interstitial hydrogen near the interface between SiO2 and Si(111), 0.1 Å into the amorphous SiO2 from interface 1, bonded to 2 Si at charge +1, bonded to 1 Si at charge -1
functional: DFT-HSE06
remark: one site in one model; this method missed its lab check
thermodynamic transition level ε(+1/-1) relative to the Si valence band maximum: 0.71 eV
depth of the (+1/-1) transition level below the Si conduction band edge: 0.42 eV
thermodynamic charge-state transition energy (+1/-1) measured from the valence band top of amorphous SiO2: 4.21 eV
trap depth below the conduction band of amorphous SiO2, +1/-1 transition: 3.26 eV

interstitial H near the interface of HfSiO4 on Si(001), 3.7 Å into the Si from interface 1, the upper (001) face of Si against HfSiO4, bonded to 2 Si at charge +1, bonded to 1 Si at charge -1
functional: DFT-r2SCAN
remark: one site in one model; a metastable level in HSE06; its depth differs with its charge; the same calculation in HSE06 missed its lab check
thermodynamic transition level ε(+1/0) relative to the Si valence band maximum: 0.41 eV

N vacancy with added H and F near the interface of Si3N4 on Si(001), 0.1 Å into the Si from interface 1
functional: DFT-r2SCAN
remark: one site in one model; one charge is only metastable; the same calculation in HSE06 missed its lab check
thermodynamic transition level ε(0/-1) relative to the Si valence band maximum: 1.02 eV